Relaxed structures from a DFT study of these cases:
- bis(ethylcyclopentadienyl)ruthenium adsorbed on a full inhibitor layer of 3-hexyne (bound by hexyne + H* → C6H11*; 2.7 per nm²) on amorphous MoO3 with 4.1 OH per nm² (a model of molybdenum's native oxide)
- the reaction O-H* + Ru(EtCp)2 → O-Ru(EtCp)* + EtCpH (Ru(EtCp)2 = bis(ethylcyclopentadienyl)ruthenium) at a full inhibitor layer of 3-hexyne (bound by hexyne + H* → C6H11*; 2.7 per nm²) on amorphous MoO3 with 4.1 OH per nm² (a model of molybdenum's native oxide)
- the reaction Ru(EtCp)2 → C14H17Ru* + H* (by C-H scission; Ru(EtCp)2 = bis(ethylcyclopentadienyl)ruthenium) at a full inhibitor layer of 3-hexyne (bound by hexyne + H* → C6H11*; 2.7 per nm²) on amorphous MoO3 with 4.1 OH per nm² (a model of molybdenum's native oxide)
- bis(ethylcyclopentadienyl)ruthenium adsorbed on a full inhibitor layer of 3-hexyne (bound by hexyne + H* → C6H11*; 2.7 per nm²), less one molecule per cell, on amorphous MoO3 with 4.1 OH per nm² (a model of molybdenum's native oxide)
- the reaction Ru(EtCp)2 → C14H17Ru* + H* (by C-H scission, and then H2O leaves to the gas; Ru(EtCp)2 = bis(ethylcyclopentadienyl)ruthenium) at a full inhibitor layer of 3-hexyne (bound by hexyne + H* → C6H11*; 2.7 per nm²), less one molecule per cell, on amorphous MoO3 with 4.1 OH per nm² (a model of molybdenum's native oxide)
- the reaction O-H* + Ru(EtCp)2 → O-Ru(EtCp)* + EtCpH (Ru(EtCp)2 = bis(ethylcyclopentadienyl)ruthenium) at a full inhibitor layer of 3-hexyne (bound by hexyne + H* → C6H11*; 2.7 per nm²), less one molecule per cell, on amorphous MoO3 with 4.1 OH per nm² (a model of molybdenum's native oxide)
- the reaction O-[C6H11]* + Ru(EtCp)2 → O-Ru(EtCp)* + [C6H11]EtCp (Ru(EtCp)2 = bis(ethylcyclopentadienyl)ruthenium) at a full inhibitor layer of 3-hexyne (bound by hexyne + H* → C6H11*; 2.7 per nm²), less one molecule per cell, on amorphous MoO3 with 4.1 OH per nm² (a model of molybdenum's native oxide)

They can include metastable forms and reference structures, such as a clean host or a free molecule. Learned potentials proposed many of the starting structures, and made any amorphous part.

A slab (C31H54Mo24O75Ru), relaxed in r2SCAN+rVV10 with the first 43 atoms held:
185
Lattice="13 0 0 -6.5 11.2583 0 0 0 35" pbc="T T F"
O -2.151 4.494 6
O -0.95 9.185 7.228
O 8.567 1.091 7.396
Mo -2.117 4.834 7.626
O -1.539 6.527 7.747
O 6.435 5.624 7.984
O 9.152 5.327 8.115
O -0.499 4.087 8.322
O 10.257 3.019 8.429
O 5.813 8.746 8.506
O 2.169 2.164 8.592
O 3.189 4.625 8.637
Mo -1.074 8.255 8.609
O 0.763 7.199 8.722
Mo 8.963 1.84 8.828
O 2.924 8.847 8.979
O 7.749 3.328 9.081
Mo 7.602 5.463 9.164
O -2.623 8.65 9.317
O 4.824 2.537 9.488
Mo 2.947 3.269 9.6
O 0.022 9.267 9.84
O 9.829 0.616 9.915
O -0.38 1.605 9.936
O 7.693 7.056 9.885
Mo 1.635 8.255 9.87
Mo -0.291 3.282 9.985
O -5.095 9.765 10.029
O 7.378 1.193 10.089
Mo 6.277 8.704 10.109
O -2.503 11.09 10.23
Mo 6.331 2.698 10.397
O 1.331 3.843 10.587
O 6.424 4.612 10.554
O -1.199 6.78 10.633
O 5.244 7.024 10.683
O 5.21 9.742 10.908
Mo -3.538 9.984 10.949
O 9.081 5.018 10.977
O -1.529 3.874 11.064
O 2.178 7.141 11.236
O 3.85 4.557 11.278
O 2.118 9.838 11.312
O 3.011 2.066 11.456
Mo 9.004 0.261 11.622
O 9.064 2.448 11.689
Mo 4.905 5.759 11.891
O -2.656 8.632 12.014
O 5.981 2.457 12.057
Mo 9.645 4.035 12.291
Mo -1.507 7.225 12.252
O 7.424 8.244 12.343
O -4.105 10.891 12.35
O 10.31 0.221 12.659
O 7.511 0.515 12.845
O 0.147 7.703 12.793
O -2.179 5.765 12.952
Mo 2.709 1.702 13.128
O 0.8 1.975 13.054
O 6.085 5.1 13.072
O 3.921 6.699 13.086
Mo 1.983 7.07 13.202
O 11.048 3.113 13.53
O 4.516 0.82 13.556
O 8.528 4.377 13.577
O 1.509 5.589 13.844
O 3.205 3.105 13.91
Mo 6.231 1.16 13.973
Mo 7.228 8.4 14.053
Mo -0.568 2.282 14.29
O 5.838 9.473 14.308
O 2.151 8.23 14.459
O -1.851 7.986 14.56
O 6.546 2.818 14.679
O 6.94 6.807 14.745
O 2.126 0.724 14.948
Mo 6.728 4.742 14.928
H 2.756 9.619 14.917
O -4.333 9.02 14.963
O 11.91 0.791 15.051
O 3.281 10.417 15.218
O 6.488 0.165 15.306
O 0.049 3.265 15.515
O 5.295 4.911 15.783
H 0.365 6.723 15.81
Mo 4.919 10.159 16.018
Mo -2.534 8.37 16.07
O 7.958 4.842 16.153
O -2.53 10.288 16.154
H 2.66 5.976 16.26
Mo -4.427 10.949 16.375
O -3.507 6.877 16.492
O 4.762 8.566 16.517
O 6.874 10.383 16.55
H 9.269 2.55 16.582
H 8.84 0.86 16.762
H 7.591 2.099 16.833
H 0.307 5.326 16.846
C 0.612 6.378 16.815
C 2.117 6.505 17.044
H 2.434 7.549 17.023
C 8.614 1.865 17.119
O -1.146 7.992 17.21
O -2.293 4.347 17.283
H 7.245 7.514 17.436
H 5.531 2.198 17.45
H 0.284 11.057 17.554
O 4.604 11.099 17.59
H -0.847 2.112 17.668
Mo 9.435 5.358 17.743
O 2.181 0.796 17.752
C -0.232 7.152 17.778
O -3.901 9.303 17.83
H 2.426 6.079 17.998
H 5.121 6.215 18.045
Ru -2.484 11.121 18.108
C 5.418 1.444 18.215
C 6.105 0.184 18.297
C 7.355 7.815 18.476
C -0.732 1.571 18.604
C 8.814 1.947 18.631
O 8.136 4.26 18.599
C 11.749 0.338 18.674
H 3.414 3.22 18.726
H 9.887 2.002 18.836
H 4.535 7.702 18.768
C -4.75 8.77 18.778
C 5.093 6.788 18.975
H 8.472 1.028 19.109
O -2.983 6.149 19.127
C -0.24 7.102 19.12
C 4.544 1.54 19.348
H 0.657 2.98 19.332
C 8.165 3.107 19.32
H 1.078 5.444 19.417
C 6.5 7.094 19.478
H 5.694 9.719 19.487
H 3.176 10.017 19.549
C -0.853 10.754 19.455
C 3.596 2.652 19.642
H -0.974 7.719 19.622
C -0.088 2.292 19.738
H 6.987 6.145 19.737
H 4.539 6.209 19.716
H -0.514 9.785 19.783
C 5.236 10.652 19.831
H 2.639 2.221 19.939
H -1.602 3.843 19.963
C 0.602 6.241 19.991
H 2.361 7.515 20.044
H -4.389 10.425 20.029
C 4.666 0.333 20.099
C -4.566 9.35 20.149
H 0.446 1.591 20.387
H 6.444 7.656 20.415
H -2.488 8.797 20.408
C 3.829 10.358 20.356
H 5.06 4.03 20.464
C -1.11 3.079 20.567
C 7.64 3.117 20.555
H 5.86 11.05 20.632
C 4.113 3.573 20.747
H -0.058 5.757 20.718
C 1.656 7.063 20.742
H 7.507 9.245 20.712
H 3.381 11.248 20.802
H 7.286 4.077 20.924
H 3.389 4.367 20.939
C -3.431 8.71 20.946
H 4.118 0.095 20.999
H 7.749 1.022 20.977
H 11.116 2.412 20.954
H -3.618 7.648 21.101
H 3.86 9.574 21.115
H 1.185 7.867 21.313
H -0.63 3.571 21.416
H 2.216 6.44 21.443
C 7.514 1.958 21.487
H 4.265 3.023 21.678
H 6.468 1.87 21.807
H -3.32 9.195 21.919
H 9.446 2.127 22.472
C 8.388 2.098 22.736
H 8.159 3.024 23.268
H 8.228 1.265 23.424

A slab (C24H46Mo24O75), relaxed in r2SCAN+rVV10 with the first 43 atoms held:
169
Lattice="13 0 0 -6.5 11.2583 0 0 0 30" pbc="T T F"
O -2.151 4.494 6
O -0.95 9.185 7.229
O 8.567 1.091 7.396
Mo -2.117 4.834 7.626
O -1.539 6.527 7.747
O 6.435 5.624 7.984
O 9.152 5.327 8.115
O -0.499 4.087 8.322
O 10.257 3.019 8.43
O 5.813 8.746 8.506
O 2.169 2.164 8.592
O 3.189 4.625 8.637
Mo -1.074 8.255 8.609
O 0.763 7.199 8.722
Mo 8.963 1.84 8.828
O 2.924 8.847 8.979
O 7.749 3.328 9.081
Mo 7.602 5.463 9.164
O -2.623 8.65 9.317
O 4.824 2.537 9.488
Mo 2.947 3.269 9.6
O 0.022 9.267 9.84
O 9.829 0.616 9.915
O -0.38 1.605 9.937
O 7.693 7.056 9.885
Mo 1.635 8.255 9.87
Mo -0.291 3.282 9.985
O -5.095 9.765 10.029
O 7.378 1.193 10.089
Mo 6.277 8.704 10.109
O -2.503 11.09 10.23
Mo 6.331 2.698 10.397
O 1.331 3.843 10.587
O 6.424 4.612 10.554
O -1.199 6.78 10.633
O 5.244 7.024 10.683
O 5.21 9.742 10.908
Mo -3.538 9.984 10.949
O 9.081 5.018 10.977
O -1.529 3.874 11.064
O 2.178 7.141 11.236
O 3.85 4.557 11.278
O 2.118 9.838 11.312
O 3.019 2.055 11.484
Mo 9.017 0.259 11.622
O 9.053 2.455 11.722
Mo 4.899 5.765 11.887
O -2.705 8.596 11.977
O 5.966 2.437 12.055
Mo 9.64 4.05 12.311
Mo -1.502 7.236 12.251
O 7.22 8.247 12.334
O -4.088 10.883 12.366
O 10.316 0.214 12.667
O 7.517 0.509 12.837
O 0.166 7.747 12.76
O -2.151 5.769 12.95
Mo 2.701 1.672 13.15
O 0.811 1.961 13.074
O 6.106 5.094 13.053
O 3.918 6.689 13.081
Mo 1.961 7.086 13.202
O 11.073 3.137 13.514
O 4.549 0.746 13.626
O 8.558 4.419 13.62
O 1.481 5.595 13.815
O 3.245 3.052 13.939
Mo 6.271 1.177 13.977
Mo 7.125 8.393 14.059
Mo -0.547 2.338 14.312
O -1.827 8.04 14.4
O 2.202 8.208 14.48
O 5.815 9.513 14.486
O 6.558 2.85 14.654
O 6.857 6.793 14.778
O -4.349 8.944 14.78
Mo 6.622 4.768 14.925
O 2.154 0.692 14.98
H 2.851 9.619 14.955
H -2.243 10.707 15.018
O 11.932 0.882 15.134
O 6.576 0.217 15.326
O 3.318 10.432 15.293
O 0.126 3.366 15.468
O 5.125 4.903 15.653
Mo -2.589 8.227 15.92
O -2.479 10.316 15.881
H 2.303 5.573 15.992
O -3.398 6.664 16.156
Mo 4.927 10.29 16.179
O 7.737 4.834 16.299
H -0.165 5.739 16.538
Mo -4.364 10.986 16.476
O 10.496 3.905 16.564
O -6.093 10.56 16.686
C 0.589 6.463 16.839
O 4.78 8.742 16.819
H 7.87 2.276 16.986
C 1.988 5.962 16.964
O -1.132 8.038 16.986
H 5.457 1.509 17.054
C 0.204 7.72 17.099
H 2.039 8.748 17.123
H 0.631 9.79 17.114
H 2.676 6.769 17.225
H 7.322 7.328 17.31
Mo 9.529 4.998 17.41
O -3.871 9.143 17.367
H -0.668 2.217 17.503
C 1.042 8.874 17.547
O 11.025 0.068 17.643
H 5.594 3.192 17.586
O 2.495 0.79 17.729
H 1.459 3.986 17.678
C 5.867 2.163 17.824
C 7.388 2.001 17.926
H 3.129 4.45 18.01
C 2.101 4.817 17.975
H 7.634 0.948 18.096
H 6.012 5.357 18.243
C 7.567 7.643 18.321
H 4.936 6.741 18.409
C -1.02 2.005 18.507
O -2.451 5.861 18.46
C -4.525 8.611 18.472
C 11.28 0.875 18.696
O 8.623 3.969 18.691
H 5.382 1.905 18.766
C 5.663 6.123 18.94
C 7.961 2.836 19.038
H 1.811 5.138 18.979
H -0.526 3.954 19.149
C 1.137 8.987 19.069
H -2.123 9.923 19.127
H 1.744 9.851 19.35
C 6.83 6.963 19.445
H 1.601 8.094 19.493
H 0.151 9.101 19.521
H 4.559 9.489 19.494
H 1.461 2.43 19.59
C -0.651 2.963 19.591
C -4.09 9.251 19.75
H 5.156 5.617 19.763
H -2.142 8.297 19.821
H -4.485 10.276 19.777
H 9.647 0.275 19.9
C -2.57 9.298 19.903
C 10.738 0.328 19.978
H 7.522 6.32 20.005
H 6.843 0.692 20.151
H 6.466 7.706 20.161
C 0.645 2.551 20.303
C 7.837 2.576 20.35
H -1.462 3.05 20.319
C 4.806 10.199 20.286
H 5.894 10.238 20.369
H -4.544 8.71 20.581
H 10.961 1.026 20.786
H 0.512 1.596 20.818
C 7.141 1.393 20.934
H -2.298 9.719 20.872
H 0.936 3.301 21.041
H 8.268 3.294 21.042
H 5.174 2.298 21.138
H 4.401 9.815 21.224
H 7.836 0.849 21.587
C 5.913 1.79 21.76
H 5.441 0.913 22.207
H 6.191 2.471 22.567

A slab (C38H64Mo24O75Ru), relaxed in r2SCAN+rVV10 with the first 43 atoms held:
202
Lattice="13 0 0 -6.5 11.2583 0 0 0 35" pbc="T T F"
O -2.151 4.494 6
O -0.95 9.185 7.228
O 8.567 1.091 7.396
Mo -2.117 4.834 7.626
O -1.539 6.527 7.747
O 6.435 5.624 7.984
O 9.152 5.327 8.115
O -0.499 4.087 8.322
O 10.257 3.019 8.429
O 5.813 8.746 8.506
O 2.169 2.164 8.592
O 3.189 4.625 8.637
Mo -1.074 8.255 8.609
O 0.763 7.199 8.722
Mo 8.963 1.84 8.828
O 2.924 8.847 8.979
O 7.749 3.328 9.081
Mo 7.602 5.463 9.164
O -2.623 8.65 9.317
O 4.824 2.537 9.488
Mo 2.947 3.269 9.6
O 0.022 9.267 9.84
O 9.829 0.616 9.915
O -0.38 1.605 9.936
O 7.693 7.056 9.885
Mo 1.635 8.255 9.87
Mo -0.291 3.282 9.985
O -5.095 9.765 10.029
O 7.378 1.193 10.089
Mo 6.277 8.704 10.109
O -2.503 11.09 10.23
Mo 6.331 2.698 10.397
O 1.331 3.843 10.587
O 6.424 4.612 10.554
O -1.199 6.78 10.633
O 5.244 7.024 10.683
O 5.21 9.742 10.908
Mo -3.538 9.984 10.949
O 9.081 5.018 10.977
O -1.529 3.874 11.064
O 2.178 7.141 11.236
O 3.85 4.557 11.278
O 2.118 9.838 11.312
O 3.036 2.057 11.458
Mo 9.025 0.251 11.627
O 9.061 2.486 11.752
Mo 4.888 5.771 11.885
O -2.669 8.619 12.013
O 5.965 2.422 12.051
Mo -1.486 7.244 12.25
Mo 9.667 4.066 12.311
O 7.341 8.27 12.352
O -4.086 10.883 12.358
O 10.336 0.214 12.661
O 7.558 0.518 12.83
O 0.167 7.772 12.755
O 0.814 1.954 13.026
O 6.087 5.095 13.042
O -2.131 5.772 12.955
Mo 2.743 1.715 13.137
O 3.914 6.699 13.104
Mo 1.993 7.155 13.215
O 11.08 3.131 13.506
O 4.513 0.822 13.667
O 8.611 4.463 13.682
O 3.184 3.149 13.892
Mo 6.303 1.178 13.985
O 1.495 5.734 13.967
Mo 7.201 8.408 14.072
Mo -0.524 2.32 14.267
O 2.224 8.385 14.389
O -1.797 7.987 14.513
O 5.897 9.534 14.51
O 6.679 2.785 14.634
Mo 6.768 4.816 14.81
O 6.967 6.788 14.784
O 2.109 0.73 14.916
O -4.271 8.857 14.925
H 2.867 9.687 14.951
H -2.247 10.884 15.015
O 11.949 0.885 15.138
O 6.558 0.132 15.291
O 3.365 10.475 15.321
O 0.148 3.36 15.413
O 5.411 4.802 15.779
O -2.475 10.488 15.886
Mo -2.54 8.42 15.979
H 2.758 6.713 16.179
Mo 4.972 10.303 16.185
H 0.121 6.254 16.423
Mo -4.35 11.138 16.472
O 10.615 4.047 16.644
O 7.928 4.847 16.595
O -3.158 6.807 16.607
H 1.804 4.416 16.723
O -6.06 10.645 16.707
O 4.838 8.734 16.78
C 0.791 6.959 16.912
O -1.014 8.442 17.029
H 5.993 1.368 17.114
C 2.205 6.516 17.106
H 1.241 10.045 17.149
H -0.341 1.931 17.312
H 7.23 4.817 17.266
H 7.46 7.506 17.288
C 0.291 8.16 17.265
H 8.235 2.37 17.417
H 5.781 3.093 17.41
H 3.397 4.736 17.402
C 2.348 5.032 17.44
Mo 9.698 5.118 17.523
O -3.799 9.391 17.51
O 2.47 1.068 17.62
O 11.052 0.016 17.711
H 5.341 6.32 17.78
C 6.124 2.157 17.854
H 2.705 7.127 17.863
C 1.022 9.293 17.918
C -0.749 1.924 18.314
C 7.592 2.225 18.288
C 7.466 7.969 18.271
H 1.986 8.925 18.272
H 1.972 4.81 18.441
C -4.672 8.97 18.492
C 11.39 0.946 18.632
H -0.072 3.879 18.615
H 7.877 1.256 18.708
H 5.463 1.937 18.69
H -0.619 10.5 18.665
C 5.674 6.278 18.819
O -2.086 5.763 18.874
O 8.806 4.251 18.983
H 6.334 5.417 18.961
C 0.234 9.943 19.053
C -0.308 3.011 19.234
C 6.363 7.577 19.213
H 5.614 8.376 19.217
C 7.873 3.311 19.299
H 1.759 2.358 19.415
H 4.793 6.091 19.437
H -2.909 11.086 19.371
H 0.87 10.634 19.611
H -5.328 10.676 19.556
C -4.645 9.829 19.723
H 0.455 5.536 19.771
H 0.858 7.225 19.829
H -0.147 9.201 19.757
H 3.828 9.875 19.758
H 9.662 1.044 19.865
H -1.122 3.324 19.896
C 10.713 0.745 19.954
C -2.121 6.373 20.05
C 0.925 2.63 20.063
C -3.267 10.362 20.102
H 4.495 3.339 20.218
H 6.724 7.512 20.247
H -2.538 9.555 20.172
C 0.465 6.401 20.435
H 8.705 6.743 20.416
C 7.284 3.432 20.501
H -5.074 9.255 20.548
C 4.286 10.568 20.466
H 6.255 1.555 20.568
H 5.323 10.259 20.614
H 11.17 1.421 20.676
H 0.711 1.768 20.703
H 1.238 3.46 20.701
C -3.277 6.859 20.749
C -0.944 6.705 20.821
C 6.294 2.5 21.115
H 7.575 4.302 21.086
H -3.314 10.863 21.071
C 4.89 3.11 21.21
H 2.4 5.899 21.259
H 3.763 10.475 21.419
H 9.711 2.855 21.543
C 1.398 6.153 21.613
H 4.196 2.426 21.703
H 4.911 4.042 21.781
C -1.392 7.49 21.93
C -2.818 7.581 21.892
H 6.634 2.25 22.129
Ru -2.259 5.517 22.132
H -0.663 3.053 22.22
H 1.029 5.332 22.231
H 1.487 7.037 22.249
C 10.128 3.427 22.357
H -3.44 8.122 22.591
C -1.491 3.544 22.708
H -0.751 7.942 22.673
C 9.38 4.239 23.26
H 8.307 4.359 23.271
C -1.394 4.429 23.822
C -2.713 4.87 24.17
H -0.479 4.724 24.313
H -1.959 7.502 24.809
H 8.922 6.188 25.104
C -3.104 5.741 25.322
C -2.098 6.833 25.66
H -1.123 6.413 25.915
H 9.747 5.103 26.202
H -2.436 7.423 26.513

A slab (C38H64Mo24O75Ru), relaxed in r2SCAN+rVV10 with the first 43 atoms held:
202
Lattice="13 0 0 -6.5 11.2583 0 0 0 35" pbc="T T F"
O -2.151 4.494 6
O -0.95 9.185 7.228
O 8.567 1.091 7.396
Mo -2.117 4.834 7.626
O -1.539 6.527 7.747
O 6.435 5.624 7.984
O 9.152 5.327 8.115
O -0.499 4.087 8.322
O 10.257 3.019 8.429
O 5.813 8.746 8.506
O 2.169 2.164 8.592
O 3.189 4.625 8.637
Mo -1.074 8.255 8.609
O 0.763 7.199 8.722
Mo 8.963 1.84 8.828
O 2.924 8.847 8.979
O 7.749 3.328 9.081
Mo 7.602 5.463 9.164
O -2.623 8.65 9.317
O 4.824 2.537 9.488
Mo 2.947 3.269 9.6
O 0.022 9.267 9.84
O 9.829 0.616 9.915
O -0.38 1.605 9.936
O 7.693 7.056 9.885
Mo 1.635 8.255 9.87
Mo -0.291 3.282 9.985
O -5.095 9.765 10.029
O 7.378 1.193 10.089
Mo 6.277 8.704 10.109
O -2.503 11.09 10.23
Mo 6.331 2.698 10.397
O 1.331 3.843 10.587
O 6.424 4.612 10.554
O -1.199 6.78 10.633
O 5.244 7.024 10.683
O 5.21 9.742 10.908
Mo -3.538 9.984 10.949
O 9.081 5.018 10.977
O -1.529 3.874 11.064
O 2.178 7.141 11.236
O 3.85 4.557 11.278
O 2.118 9.838 11.312
O 3.037 2.058 11.457
Mo 9.022 0.252 11.626
O 9.059 2.486 11.75
Mo 4.888 5.771 11.886
O -2.67 8.619 12.012
O 5.964 2.423 12.05
Mo -1.486 7.244 12.249
Mo 9.667 4.066 12.311
O 7.337 8.271 12.355
O -4.086 10.883 12.358
O 10.332 0.217 12.663
O 7.552 0.517 12.827
O 0.168 7.773 12.755
O 0.81 1.953 13.021
O 6.086 5.093 13.044
O -2.13 5.773 12.956
Mo 2.74 1.715 13.135
O 3.914 6.7 13.104
Mo 1.994 7.157 13.215
O 11.078 3.128 13.504
O 4.51 0.826 13.67
O 8.614 4.466 13.682
O 3.18 3.15 13.89
Mo 6.302 1.179 13.985
O 1.496 5.738 13.972
Mo 7.197 8.408 14.075
Mo -0.525 2.318 14.265
O 2.225 8.391 14.386
O -1.798 7.995 14.511
O 5.893 9.535 14.515
O 6.683 2.784 14.634
Mo 6.769 4.816 14.812
O 6.963 6.788 14.786
O 2.1 0.732 14.914
O -4.274 8.858 14.926
H 2.865 9.693 14.953
H -2.253 10.893 15.011
O 11.947 0.885 15.138
O 6.557 0.131 15.29
O 3.362 10.48 15.326
O 0.147 3.36 15.409
O 5.413 4.797 15.782
O -2.48 10.495 15.882
Mo -2.54 8.429 15.976
H 2.771 6.754 16.195
Mo 4.969 10.307 16.189
H 0.125 6.272 16.412
Mo -4.354 11.144 16.472
O 10.615 4.05 16.646
O 7.932 4.853 16.597
O -3.152 6.815 16.607
H 1.832 4.441 16.664
O -6.063 10.648 16.71
O 4.833 8.739 16.786
C 0.792 6.976 16.908
O -1.014 8.456 17.027
H 6.027 1.363 17.124
C 2.206 6.533 17.109
H 1.237 10.061 17.161
H -0.347 1.94 17.311
H 7.235 4.844 17.271
H 7.47 7.501 17.287
C 0.29 8.174 17.266
H 8.261 2.369 17.448
H 5.803 3.089 17.404
H 3.4 4.753 17.4
C 2.349 5.042 17.412
Mo 9.703 5.128 17.524
O -3.8 9.397 17.511
O 2.466 1.076 17.617
O 11.048 0.024 17.713
H 5.322 6.358 17.76
C 6.144 2.158 17.859
H 2.693 7.128 17.888
C 1.019 9.305 17.926
C -0.753 1.931 18.315
C 7.605 2.236 18.312
C 7.472 7.965 18.27
H 1.984 8.936 18.278
H 1.943 4.793 18.394
C -4.673 8.972 18.49
C 11.389 0.95 18.634
H -0.078 3.886 18.617
H 5.473 1.941 18.689
H -0.631 10.495 18.681
H 7.885 1.275 18.752
C 5.658 6.29 18.796
H 6.303 5.414 18.919
O -2.073 5.771 18.87
O 8.808 4.274 18.99
C 0.229 9.946 19.065
C -0.31 3.016 19.236
C 6.372 7.568 19.213
H 5.636 8.379 19.244
C 7.873 3.337 19.31
H 1.759 2.369 19.409
H 4.777 6.106 19.415
H -2.93 11.105 19.374
H 0.861 10.642 19.621
H -5.347 10.672 19.551
C -4.657 9.832 19.721
H 0.475 5.532 19.767
H 0.879 7.221 19.811
H -0.142 9.198 19.769
H 3.828 9.879 19.757
H 9.665 1.048 19.873
H -1.123 3.327 19.901
C 10.717 0.747 19.959
C -2.1 6.384 20.044
C 0.926 2.636 20.059
C -3.284 10.379 20.104
H 4.489 3.369 20.187
H 6.741 7.472 20.242
H -2.548 9.579 20.179
C 0.488 6.401 20.424
H 8.729 6.769 20.413
C 7.273 3.473 20.505
H -5.083 9.255 20.545
C 4.288 10.569 20.467
H 6.248 1.595 20.586
H 5.324 10.258 20.614
H 11.176 1.421 20.681
H 0.716 1.77 20.696
H 1.239 3.464 20.701
C -3.252 6.879 20.745
C -0.92 6.711 20.812
C 6.278 2.547 21.12
H 7.557 4.351 21.081
H -3.341 10.882 21.072
C 4.87 3.154 21.187
H 2.423 5.898 21.245
H 3.766 10.475 21.42
H 9.716 2.877 21.539
C 1.425 6.163 21.601
H 4.172 2.474 21.68
H 4.881 4.093 21.746
C -1.36 7.5 21.921
C -2.787 7.6 21.886
H 6.604 2.314 22.142
Ru -2.24 5.533 22.127
H -0.657 3.06 22.22
H 1.054 5.352 22.231
H 1.522 7.054 22.225
C 10.136 3.447 22.353
H -3.403 8.146 22.585
C -1.483 3.557 22.705
H -0.715 7.949 22.662
C 9.391 4.263 23.255
H 8.319 4.39 23.263
C -1.383 4.442 23.819
C -2.699 4.89 24.165
H -0.467 4.732 24.312
H -1.929 7.518 24.805
H 8.942 6.218 25.096
C -3.087 5.764 25.316
C -2.074 6.85 25.655
H -1.103 6.423 25.912
H 9.758 5.127 26.196
H -2.41 7.442 26.507
